Computed values

r2SCAN+rVV10 predicts that the reaction [C6H5N]H* + TaCl5 → [C6H5N]TaCl4* + HCl at a full inhibitor layer of aniline (bound by aniline → C6H6N* + ½ H2; 2.6 per nm²) on Mo(110) (clean surface) (A = 1.54 nm² per cell) (remark: not checked against measurements) has a transition-state energy (relative to the separated reactants) of 0.16 eV, an activation barrier (from the adsorbed state) of 1.25 eV, a reaction energy (from the separated reactants to the adsorbed products) of -0.43 eV and a reaction energy (from the separated reactants to the separated products) of 0.11 eV.
DFT (LDA) predicts that ZnO:Ca (25 cat%), layered hexagonal structure with the layers fixed flat (zero external stress, random alloy modelled by one Zn₃₆Ca₁₂O₄₈ SQS) (remark: not checked against measurements) has an energy relative to the wurtzite phase of 76.2 meV per formula unit.
transition-state theory with Eckart tunneling on PW6B95-D3(BJ)//ωB97X-D3(BJ) gives gas-phase silyl group transfer between AlH(CH₃)₂ and SiH₂Cl₂ producing Al(SiHCl₂)(CH₃)₂ and H₂ (remark: not checked against measurements) a log10 of the rate constant in cm³ molecule⁻¹ s⁻¹ (100 °C, high-pressure limit) of -27.2, a log10 of the rate constant in cm³ molecule⁻¹ s⁻¹ (200 °C, high-pressure limit) of -24.6, a log10 of the rate constant in cm³ molecule⁻¹ s⁻¹ (300 °C, high-pressure limit) of -22.9 and a log10 of the rate constant in cm³ molecule⁻¹ s⁻¹ (400 °C, high-pressure limit) of -21.6.
DFT-HSE06 gives a C dopant on a Ga site in CuAu-ordered GaAlAs₂ (ordered phase of the alloy) a distance from the C atom to its nearest neighbour, As (charge +1) of 2.10 Å, a displacement of the C atom from the lattice site (charge +1) of 0.01 Å, a distance from the C atom to its nearest neighbour, As (charge 0) of 2.13 Å, a displacement of the C atom from the lattice site (charge 0) of 0.01 Å, a distance from the C atom to its nearest neighbour, As (charge -1) of 2.01 Å and a displacement of the C atom from the lattice site (charge -1) of 1.19 Å.
LAK ΔSCF on r2SCAN geometries gives an O atom (of a hydroxyl; neighbours Zn at 2.12 Å (which has 4 O), In at 2.29 Å (5 O), In at 2.60 Å (6 O); H at 0.986 Å; 0.99 Å from the defect) at interstitial H (charge +1; as a hydroxyl; nearest metals Zn at 2.6 Å, Zn at 2.6 Å, In at 2.8 Å, In at 2.9 Å and Ga at 3.2 Å) in amorphous InGaZnO4 of low density (5.24 g/cm³) (remark: a learned potential made the glass; without the cell's charged background, about 0.2 eV higher per unit of positive charge) a core-level O 1s binding-energy shift (relative to its element's mean in the defect-free film) of 0.63 eV.
PBEsol ΔSCF on r2SCAN+rVV10 geometries predicts that a surface Ru atom (bonded to 9 Ru, and to C of the adsorbate; 1.2 Å below the adsorbate-free surface's top heavy atom) beside intact adsorbed Pt(MeCp)Me3 on Ru(0001) slab with an ordered (2×2) overlayer of O adatoms in threefold hcp positions (¼ monolayer) (adsorbate coverage of 0.99 per nm²) (remark: its lab check passed, but had no case like this; partly dissociated, with a bond stretched by over 18%) has a core-level Ru 3d5/2 binding energy (from the Fermi level, calibrated to one measured line) of 279.63 eV and a core-level Ru 3d5/2 binding-energy shift (relative to the substrate's own line) of -0.37 eV.
transition-state theory on ωB97M-V//r2SCAN+rVV10 gives the reaction Hf(NMe2)4 → HfC8H24N4(H)* (in which the surface's O-H bond parts, with what it took from the surface in brackets; Hf(NMe2)4 = tetrakis(dimethylamido)hafnium) at a full inhibitor layer of methanethiol (bound by MeSH + OH* → CH3S* + H2O; 3.3 per nm²) on amorphous HfO₂ with 6.7×10¹⁴ OH/cm² (A = 1.19 nm², P = 10 Pa) (remark: not checked against measurements; from a constrained structure, not a true saddle; one patch of a glass that a learned potential made; the product can fall back, so it assumes a further step that takes 1 s; with estimated vibrations) a log10 of the net rate per site in s⁻¹, ignoring competing reactions (150 °C) of -0.4, a log10 of the net rate per site in s⁻¹, ignoring competing reactions (250 °C) of -4.3 and a log10 of the net rate per site in s⁻¹, ignoring competing reactions (350 °C) of -6.9.
r2SCAN + Landauer transport predicts that cobalt on the Al sublattice at the Σ3 (111)[11̄0] symmetric tilt grain boundary in NiAl with the CsCl structure (areal solute density 1.76 atoms/nm²) (remark: this method missed its lab check on pure metals' clean boundaries; what a magnetic solute adds depends strongly on the functional; may not be converged) has a specific resistance of one spin channel alone (spin up) of 1.63 fΩ m² and a specific resistance of one spin channel alone (spin down) of 2.02 fΩ m².
scalar-relativistic Hartree-Fock predicts that the isolated neutral Zn–Lu diatomic system (energies in the center-of-mass system, classical scattering by the repulsive branch of the lowest state identified) (remark: not checked against measurements) has a momentum-transfer cross section (at 100 eV) of 4.36 Å², a momentum-transfer cross section (at 300 eV) of 2.75 Å², a momentum-transfer cross section (at 1000 eV) of 1.58 Å² and a momentum-transfer cross section (at 3000 eV) of 0.889 Å².
DFT-r2SCAN predicts that an H atom (of a hydroxyl; nearest O at 0.998 and 1.59 Å; its O has Zn at 2.07 Å (which has 4 O), In at 2.22 Å (5 O)) at interstitial H (charge +1; as a hydroxyl; nearest metals Zn at 2.5 Å, In at 2.6 Å, Ga at 2.7 Å, In at 2.8 Å and Zn at 2.9 Å) in amorphous In-Ga-Zn oxide (In:Ga:Zn = 1:1:4) (remark: such values missed their lab check, which had only other elements; a learned potential made the glass) has a quadrupole coupling C_Q of ²H of 0.192 MHz and a field-gradient asymmetry η of 0.09.
RPBE-D3//r2SCAN+rVV10 predicts that CH₃ on fluorinated α-Al₂O₃(0001) with 15.3 bridging F/nm² (adsorbed without dissociation, 0.73/nm²) (remark: not checked against measurements) has an adsorption energy (negative if bound) of -0.12 eV.
optB88-vdW//r2SCAN+rVV10 predicts that bis(tert-butylimido)bis(dimethylamido)molybdenum adsorbed on a full inhibitor layer of acetic acid (bound by AcOH → C2H3O2* + ½ H2; 7.4 per nm²) on W(110) (clean surface) (A = 1.48 nm² per cell) (remark: not checked against measurements) has a molecular adsorption energy (negative if bound) of -0.90 eV.
DFT-r2SCAN gives zinc-doped ZrO₂ in the polar Pca2_1 phase, Zn on 3.12% of cation sites with compensating V_O on 1.56% of O sites ((111)-oriented film, ε = 0% (biaxial), one Zr₃₁ZnO₆₃ special quasirandom structure, monodomain, x1 along the long cell axis, x3 along P referenced to fluorite) (remark: not checked against measurements) a piezoelectric constant d33,f of a clamped film (along its normal) of -2.45 pm/V.
rev-vdW-DF2 gives the band of the O-H stretch of hydrogen-bonded OH bonded to Hf and Si (one mode per cell) at the reacting site before the step O-HfCl3* + NH3 → O-HfCl2(NH2)* + HCl (earlier: HfCl4 binds at O-H and loses Cl as HCl) on SiO₂(101) (α-cristobalite, 4.9 single silanols/nm²) (in-plane cell area of 1.6 nm²) (remark: such values missed their lab check in r2SCAN+rVV10) a harmonic wavenumber of 3392 cm-1.
CCSD(T)//ωB97X-D3(BJ) gives the electron-induced loss of a singly charged bromine cation from gas-phase SbO₂Br leaving neutral SbO₂ and 2 free electrons (remark: not checked against measurements) a thermochemical threshold energy at 0 K of 13.84 eV.
rev-vdW-DF2 predicts that surface decomposition of WOCl₃* to WCl₃* + O* on the Si termination of tetragonal-phase WSi₂(112) (remark: this method missed its lab check; the surface itself rearranges; the saddle has no imaginary mode on a rigid slab; further bonds break past the saddle) has an activation barrier from the adsorbed reactant of 0.20 eV.